Computed values

Formula; Space group; System; Method; Substitution energy [eV]
Ir₂NbTiCa; I4̄m2; substitutional hafnium on the calcium site (HfCa), 1 in 5; DFT-PBEsol; 0.72